Computed values

Formula, Symmetry, Case, Theory, Result
Y12Ni6Sn, Im-3, -, DFT-HSE06, density of states N(E) averaged over approximately E_F ± 0.4 eV 0.645 states/eV per atom
LaCoPdP2, -, "(110) film, about 8 Å thick ({100} on the underlying tetragonal axes), with Ni for the outermost Co", DFT-HSE06, density of states N(E) averaged over approximately E_F ± 0.2 eV 0.366 states/eV per atom
CsLi2H3O3, P2_1/m, -, TASK, theoretical largest gap near E_F 6.872 eV; theoretical HOMO-LUMO energy gap ΔE_HL 6.872 eV
Au5AgZn4, P4/mmm, "In_Zn (8-fold site), 1 of 16 replaced", PET-OMat-S (machine-learned potential), substitution energy 0.43 eV
MgC2 (magnesium acetylide), P4_2/mnm, -, RS-DDH, theoretical largest gap near E_F 4.580 eV; theoretical HOMO-LUMO energy gap ΔE_HL 4.580 eV
LuPtAl(100) surface, Pnma, thickness t = 10.0 Å, MACE-MPA-0 (machine-learned potential), E_surf 1.32 J/m2
HfTa2Nb5N8, P1, -, PBEsol+DMFT, largest lasting magnetic moment of any d shell in the paramagnetic regime 0.057 μ_B; maximum short-time (τ = 0) d-shell moment 1.570 μ_B
USi3, Pm-3m, "Lu substituting for U, 1 in 8", LDA+SOC, substitution energy 0.38 eV